Calculated properties

With r2SCAN meta-GGA, we obtain for a Ga atom (bonded to 5 O; 3.26 Å from the defect) at interstitial H (charge -1; as H on metal; nearest metals Ga at 1.7 Å, Ga at 1.8 Å, In at 2.7 Å, Zn at 3.0 Å and Ga at 3.3 Å) in amorphous In-Ga-Zn oxide (In:Ga:Zn = 2:1:2) (remark: such values missed their lab check; a learned potential made the glass; usually not the lowest form at this charge) a ⁷¹Ga QCC (C_Q) of 9.1 MHz and an asymmetry parameter of the nuclear quadrupole interaction of 0.62. With r²SCAN+rVV10, we obtain for the reaction Mo(PhEt)2 → C16H19Mo* + H* (by C-H scission; Mo(PhEt)2 = bis(ethylbenzene)molybdenum) at a full inhibitor layer of trimethoxy(propyl)silane (bound by Si(nPr)(OMe)3 → SiC5H13O2* + CH2O* + ½ H2; 2.0 per nm²) on bare Mo(110) (1.54 nm² cell) (remark: an unconfirmed saddle) a reacting C···H separation at the transition state of 1.59 Å, a reacting H···Mo separation at the transition state of 1.94 Å and a reacting C···Mo separation at the transition state of 2.65 Å. Calculations on Ge on Si's site next to interstitial C in diamond cubic Si (Fd-3m) (charge +1, spin 1/2, about Cs symmetry, nucleus: Si with 1 C at 1.85 Å and 3 Si at 2.34 to 2.45 Å, 1.85 Å from the atom with the most spin) with r²SCAN on HSE06 geometries (remark: sensitive to the k-mesh) yield a Voronoi atomic spin population ρ of 0.008 electrons. Calculations on C in place of one Ru atom in the top plane of the Ru(10-11) surface (C relaxes off the site) with rev-vdW-DF2 yield a height of the carbon atom over the uppermost atoms of the pristine surface of 0.20 Å, an off-center displacement of C of 1.88 Å, a C–Ru NN distance of 1.94 Å, a Bader charge of the carbon atom of -0.65 e and a Δr_max (host atoms) of 0.08 Å. With rev-vdW-DF2//r²SCAN+rVV10, we obtain for the reaction GeH4 → GeH3* + H* (with the H going to the surface's O, opening one of the surface's Si-O bonds) on methylated amorphous SiO2 (a model of SiOCH), with 2.8 Si-CH3 and 1.4 OH per nm² (1.45 nm² cell) (remark: r2SCAN+rVV10 missed its lab check on barriers; a lower path may exist; one patch of a glass that a learned potential made; the slab may have a lower form) an activation energy from the adsorbed state of 2.68 eV and a transition-state energy referenced to the reactants at infinite separation of 2.39 eV. Calculations on the reaction Mo(MeCp)(CO)2(NO) → Mo(MeCp)(CO)(NO)* + CO (Mo(MeCp)(CO)2(NO) = dicarbonyl(methylcyclopentadienyl)(nitrosyl)molybdenum) on O-covered TiN(111) (1 ML O in the sites the next N layer would occupy), 1/3 of the O carrying H (cell footprint 0.93 nm², gas pressure set to 10 Pa) with transition-state theory on r²SCAN+rVV10 (remark: this method missed its lab check on sticking probabilities; with estimated vibrations) yield a log10 of the site-normalised net rate (s⁻¹) at 150 °C, parallel reactions not considered of -12.4, a log10 of the site-normalised net rate (s⁻¹) at 250 °C, parallel reactions not considered of -10.5, a log10 of the site-normalised net rate (s⁻¹) at 350 °C, parallel reactions not considered of -9.1 and a log10 of the site-normalised net rate (s⁻¹) at 450 °C, parallel reactions not considered of -8.1. Calculations on thermal ALD of Ni2Si on Ni-terminated δ-Ni2Si(100) (axes b < a < c) from NiCp2, then Si2Cl6, then H2 (doses: 10 Pa for 2 s then 100 Pa for 10 s then 100 Pa for 10 s, with 5 s purges) with a mean-field microkinetic model on optB88-vdW//rev-vdW-DF2 (worse than guessing on published processes) (remark: this model missed its lab check; the model has no sink for the precursor's carbon, so any that stays limits growth; no growth of Ni2Si; that may be false, as this functional puts deposition too far uphill; not yet steady) yield a net Ni GPC at 100 °C of 0.00 atoms/nm² and a net Si GPC at 100 °C of 0.00 atoms/nm². With r2SCAN meta-GGA, we obtain for RbGa7 (R-3m) an a-axis length of the hexagonal cell of 6.625 Å and a hexagonal lattice constant c of 28.379 Å. Calculations on MoF3 on β-Mo2N(001) with both Mo and N atoms in the terminating layer with detailed balance with unit sticking on rev-vdW-DF2 (remark: this method missed its lab check on binding energies) yield a log10 of the thermal desorption rate constant k_des in s⁻¹ at 200 °C of -31.4, a log10 of the thermal desorption rate constant k_des in s⁻¹ at 300 °C of -22.7 and a log10 of the thermal desorption rate constant k_des in s⁻¹ at 400 °C of -16.6. With ωB97M-V//ωB97X-D3(BJ), we obtain for the gas-phase dissociative electron attachment e⁻ + HNEt2 → NEt2 + H⁻ (parent molecule: diethylamine) (remark: not checked against measurements) an E_th (thermochemical, 0 K) of 3.16 eV. Calculations on the fragmentation of gaseous Ni(O2CH)2 into Ni(O2CH) and O2CH⁻ upon electron capture with PBE0-D3(BJ)//ωB97X-D3(BJ) (remark: not checked against measurements; a ground state's spin is unsure) yield an E_th (thermochemical, 0 K) of 0.76 eV. With r²SCAN + T-matrix and Boltzmann transport, we obtain for a vacancy on O's site in wurtzite BeO (P63mc) (neutral, averaged over directions) (remark: this method missed its lab check; a lower structure may have been missed; this charge state may not be the stable one) a κ_L at 300 K with 1 × 10¹⁷ defects/cm³ of 353 W/m·K, a phonon thermal conductivity at 300 K and a defect density of 1 × 10¹⁸ cm⁻³ of 351 W/m·K, a lattice thermal conductivity κ_l (300 K, 1e19 defects/cm³) of 330 W/m·K, a lattice heat conductivity for 1 × 10²⁰ defects per cubic centimetre at 300 K of 226 W/m·K and a lattice thermal conductivity κ_L (300 K, 1e21 defects/cm³) of 96.8 W/m·K. Calculations on a surface N atom (bonded to 2 H and 2 Si; donating 2 H bonds to N; 1.4 Å below the adsorbate-free surface's top heavy atom) beside the adsorbed product of the step N-MoF5* + N2H4 → N-MoF4(NHNH2)* + HF (earlier: MoF6 binds at N-H and loses F as HF) on β-Si3N4 (0001) with surface densities of 6.0 nm⁻² for NH2 and 6.0 nm⁻² for NH (adsorbate coverage of 0.67 per nm²) with r²SCAN+rVV10 (remark: the product may have lower forms) yield a nitrogen–hydrogen bond length of 1.04 Å, a shortest N–Si bond length of 1.81 Å, a length of the longest nitrogen–silicon bond of 1.83 Å and a shortest H···acceptor distance for H-bonds donated to N of 1.86 Å. With optB88-vdW//rev-vdW-DF2, we obtain for Sc(CH3C(O)CHC(CH2)O) adsorbed on Sc/Si-terminated ScSi(010) (axes c < a < b) (remark: the same calculation in rev-vdW-DF2 missed its lab check) an E_f (vs. Sc(s), CH4(g), H2O(g), H2(g)) of 1.52 eV. Calculations on IrCuAl2 (Cmme) (crystal structure from r2SCAN, cell edges a, c, b in order of increasing length) with r²SCAN+SOC yield a ballistic conductance per unit area across the (001) plane of 0.0618 ×10¹⁵ S/m², a ballistic conductance per unit area across the (100) plane of 0.111 ×10¹⁵ S/m², a ballistic conductance per unit area across the (010) plane of 0.102 ×10¹⁵ S/m², a ballistic conductance per unit area across the (110) plane of 0.116 ×10¹⁵ S/m², a ballistic conductance per unit area across the (101) plane of 0.103 ×10¹⁵ S/m² and a ballistic conductance per unit area across the (011) plane of 0.0795 ×10¹⁵ S/m². Calculations on a-Al2O3/a-InGa3Zn2O8 interface with a nearby oxygen vacancy (4.9 Å into the amorphous InGa3Zn2O8 from interface 1, total charge 0, reaction: the O vacancy + H2 → 2 H on its cations) with RPBE (remark: one path at one site in one model; not checked against measurements) yield an energy of the initial state with respect to the neutral site plus free H2 of 0.82 eV, an energy at the top of the minimum-energy path relative to the unreacted neutral site and isolated H2 of 1.83 eV and a ΔE_FS vs. neutral site + H2(g) of 0.76 eV. With ωB97M-V//ωB97X-D3(BJ), we obtain for the gas-phase ion-pair formation e⁻ + InCl2(Me-amd) → InCl(Me-amd)⁺ + Cl⁻ + e⁻ (Me-amd: N,N'-dimethylacetamidinato) (remark: not checked against measurements) an E_th (thermochemical, 0 K) of 6.86 eV. Calculations on [Cu(HPO4)(H2O)4](aq) (square pyramidal, doublet, ligand bound by 1 phosphoryl O, protonated at phosphoryl O; ligand, in any protonation state: phosphate) with ωB97M-V/SMD//B3LYP-D4 with 12 explicit outer waters yield a total charge on the outer waters from IAO population analysis of 0.09 e. With LAK on r²SCAN geometries, we obtain for 3C-SiC (F-43m) with Ga on 1.56% of the Si sites (7.6×10²⁰ cm⁻³) (periodic array of neutral dopants, at the undoped r2SCAN lattice, no spin-orbit coupling) (remark: not checked against measurements) a VBM energy of the doped crystal relative to the pristine VBM, after alignment at the host cores of 0.116 eV, an unfolded weight at the valence band edge E_v of 79 %, a proportion of the VBM wavefunction residing on Ga of 4.8 %, a ΔE_C on doping (host-core aligned) of 0.052 eV, an unfolded spectral weight of the conduction band minimum of 99 % and a percentage contribution of gallium to the conduction band minimum (CBM) of 0.9 %. With r2SCAN meta-GGA, we obtain for a Zn atom (bonded to 4 O; 2.98 Å from the defect) at an O vacancy (charge 0; the missing O was bonded to 4 Zn; nearest metals Zn at 1.5 Å, Zn at 1.5 Å, Zn at 1.8 Å, Ga at 2.9 Å and Zn at 3.0 Å) in a-GaZnO (Ga:Zn = 1:2) (remark: not checked against measurements; a learned potential made the glass; with the core hole its sign may differ) a ΔE_B(Zn 1s, initial state) with respect to the pristine-film Zn average of 0.29 eV and a change in the atom's initial-state Zn 1s binding energy on introducing the defect of 0.21 eV. With r²SCAN+rVV10//rev-vdW-DF2, we obtain for the reaction IrCp(CO)2(g) + 1/2 CH3CH(CH3)OH(g) → Ir(s) + CpH(g) + 1/2 CH3C(CH2)OH(g) + 2 CO(g) (remark: this method missed its lab check, putting depositions too far uphill) a reaction energy (electronic) of 1.96 eV, a reaction free energy at 200 °C with each gas at 1 bar of 0.40 eV, a reaction free energy at 300 °C with each gas at 1 bar of 0.11 eV and a reaction free energy at 400 °C with each gas at 1 bar of -0.18 eV. Calculations on gaseous GaHFCl (name: chlorofluorohydridogallium) with ωB97M-V without VV10//ωB97X-D3(BJ) (remark: not checked against measurements) yield a static electronic polarizability (α_xx + α_yy + α_zz)/3 of 6.12 Å3. Calculations on the 6-cation-layer brookite TiO2(100) slab in vacuum (Miller indices refer to a 9.2 × 5.4 × 5.1 Å cell, 1 O per 28 Å² cell on each surface replaced by 2 F each) with HSE06 on r²SCAN+rVV10 geometries (remark: this method missed its lab check; the k-mesh can miss a band edge) yield a bulk-referenced ionization potential (average of the two surfaces) of 9.53 eV. With ωB97M-V/C-PCM//B3LYP-D4, we obtain for the aqueous cleavage of the As-O bond of As(OH)2-OAs(OH)2 (a cluster model of the native oxide of a III-V compound of As) by OH⁻ (adduct-free direct alternative to the lowest reaction path identified, at 1 M etchant with 3 more explicit waters) (remark: this method missed its lab check) a ΔG‡ at 25 °C (maximum rise in G from the reactants or any prior minimum) of 68.4 kJ mol⁻¹.